SiF3I on the Ru/Si-terminated CsCl-type RuSi(110) surface by rev-vdW-DF2 => ΔZPVE on adsorption 0.01 eV, net atoms-in-molecules (AIM) charge of the adsorbate 0.06 e, adsorption-induced work function change at a coverage of one adsorbate per 0.97 nm² -0.41 eV, upper end of the adsorbate's harmonic vibrational spectrum 953 cm⁻¹
wurtzite ZnO [P63mc], Mg on Zn's site, neutral, 1e20 defects/cm³, averaged over directions by PBEsol (partly with r2SCAN force constants) + T-matrix and Boltzmann transport (remark: the same calculation in r2SCAN missed its lab check) => lattice thermal conductivity at room temperature with defect scattering from the mass difference only 42.6 W/(m·K), κ_lat at room temperature with the defect modeled as a pure force-constant perturbation 45.5 W/(m·K)
Al-doped Si (Fd-3m, 9.2×10²⁰ cm⁻³, 1.85 at.% substitutional Al), periodic array of neutral dopants, at the undoped r2SCAN lattice, no spin-orbit coupling by HSE06 on r2SCAN geometries (remark: not checked against measurements) => carrier group velocity at the Fermi surface divided by that of the pristine host band, corrected for the array's zone folding 0.98, Bloch spectral weight of the unfolded band at the Fermi level EF 84 %, Al character of the band at the Fermi surface 5.5 %, projection of the pristine host band onto the atom the dopant replaces, at the Fermi surface 1.9 %
hydroxylated m-HfO2(-111) with terminal and bridging OH coverages of 2.3 and 2.3 nm⁻², Cl atom (in Cl3Si; bonded to Si, and to Hf of the surface; one of 2 alike) of reacted SiCl4 (split into Cl3Si (on Hf and O) and Cl (on Hf)), coverage 0.76 per nm² by r2SCAN ΔSCF on r2SCAN+rVV10 geometries (remark: not checked against measurements; other products may be lower) => Cl 2p3/2 binding energy shift relative to Cl bonded to Si in gas-phase SiCl4 -1.95 eV, Cl 2p3/2 binding-energy shift excluding final-state relaxation, relative to Cl bound to Si in gaseous SiCl4 -0.47 eV, final-state effect on the Cl 2p3/2 core-electron binding energy shift from Cl bonded to Si in gaseous SiCl4 -1.48 eV
interstitial O in non-crystalline In-Ga oxide of metal ratio In:Ga = 1:1, at a site where it rests at charge 0 as a peroxide ion, with O bonded to Ga at 1.96 Å, Ga at 2.01 Å, and O bonded to Ga at 1.89 Å by DFT (r2SCAN) (remark: a learned potential made the glass; not checked against measurements, and a related check on crystals missed; one site in one model) => E(2−/0) - E_VBM 0.77 eV
a free-standing (111) film of 2 cation layers cut from polar orthorhombic (Pca21) Hf0.5Zr0.5O2, polar axis c, Hf and Zr in alternate planes, with 4 × (O replaced by 2 F) on each face per 45 Å² cell by one-shot HSE06 on r2SCAN+rVV10 orbitals and geometries (remark: not checked against measurements; it may have no barrier to the lower form; only metastable; the k-mesh can miss a band edge) => Eea relative to the bulk conduction-band edge (positively polarised face) 4.70 eV, electron affinity of the P− face measured from the bulk EC 5.13 eV
silicon carbide [#216], substitutional Sb on the Si sublattice at an anti-phase boundary on (110), after sliding sideways from the ideal structure, charge +1 by DFT (r2SCAN) => shortest interatomic distance from Sb at the site adjacent to the fault plane (closest site) 2.052 Å, dNN(Sb) far from the fault 2.059 Å
aqueous equilibrium [Ce(H2O)9]⁴⁺ + HO2⁻ ⇌ [Ce(HO2)(H2O)7]³⁺ + 2 H2O, ligand, in any protonation state: peroxide by ωB97M-V/SMD//B3LYP-D4 with no outer waters (remark: this method missed its lab check; the method's mean absolute error on like measurements is 8.1 log units) => log stability constant (log₁₀ K) at 25 °C 30.9, standard free energy of reaction (ΔG°_r, 25 °C) -176.2 kJ/mol
otherwise H-covered Si(001)-2×1, reaction SiH2(g) → SiH2* (addition to dangling bonds; the Si atom bridges the two sites) at the two atoms of one dimer (bare Si and bare Si), 2.36 nm² cell by HSE06-D3(BJ)//r2SCAN+rVV10 (remark: not checked against measurements; a structure isn't fully relaxed) => reaction energy with the separated reactants as the zero of energy, to the product -3.81 eV
elementary step CH3CH(CH2)OH* + * → CH3CH(CH)OH* + H* on Co(0001) by optB88-vdW//rev-vdW-DF2 (remark: the same calculation in rev-vdW-DF2 missed its lab check) => activation barrier relative to the adsorbed reactant 0.49 eV
gas-phase DEA reaction e⁻ + PH → P⁻ + H by ωB97M-V//ωB97X-D3(BJ) (remark: not checked against measurements) => thermochemical threshold at 0 K 2.32 eV
atomic O adsorbed on hydroxylated α-Al2O3(0001), with 15.3 bridging OH per nm², coverage 0.73 per nm² by r2SCAN+rVV10 => shortest bond from adsorbate O to surface O 1.48 Å, shortest O-H···O hydrogen bond length, from surface H to acceptor O 1.82 Å
amorphous ternary oxide containing gallium and zinc in a mole ratio of 1 to 1, Ga atom (neighbours O at 1.83, 1.84, 1.85 and 1.87 Å; nearest metal Ga at 3.06 Å; 4.98 Å from the defect) at an O vacancy holding one H (charge 0; as H on metal; the missing O was bonded to 2 Ga and 1 Zn; nearest metals Zn at 1.8 Å, Ga at 1.9 Å, Ga at 2.1 Å, Zn at 3.4 Å and Ga at 3.5 Å) by DFT (r2SCAN) (remark: a learned potential made the glass; this form is never the stable one in HSE06) => s-like net spin within the atom's PAW radius 0.004 electrons, p contribution to the atom's net spin in its projector augmented-wave (PAW) sphere 0.003 electrons, spin-up minus spin-down d occupation in the atom's PAW sphere 0.001 electrons
CuAu-ordered GaAlAs2 [P-4m2], interstitial Si, an ordered alloy by r2SCAN with HSE06 band edges (remark: a charge may not be stable; a lower state may be missing; the guest may have taken a host atom's site; an unsure finite-size correction) => E(2+/4+) - E_VBM 0.19 eV, E_CBM - E(2+/4+) 1.65 eV
the reaction cyclo[CH(O)CH2CHCHCHCH]* + O* → cyclo[CCHCH2CH(O)CHCH]* + OH* on Ru(10-15) by harmonic transition-state theory on rev-vdW-DF2 (remark: this method missed its lab check on barriers) => log10 of the forward rate constant in s⁻¹ at 200 °C, per site at unit coverages 0.4, log10 of the forward rate constant in s⁻¹ at 300 °C, per site at unit coverages 2.6, log10 of the forward rate constant in s⁻¹ at 400 °C, per site at unit coverages 4.1, log10 of the backward rate constant in site⁻¹ s⁻¹ at 300 °C and unit coverages 6.0
hydroxylated (0001) surface of α-quartz SiO2 (geminal silanols, 9.7 OH/nm²), ordered monolayer of the aminosilane C10H17NSi (O-H* + R-SiMe2(NMe2) → O-SiMe2R* + HNMe2, R = phenyl), 1.95 molecules per nm², 2 per cell by rev-vdW-DF2 (remark: this kind of calculation missed its lab check) => height of the monolayer's topmost atom above that of the uncoated surface, excluding hydrogen atoms 4.8 Å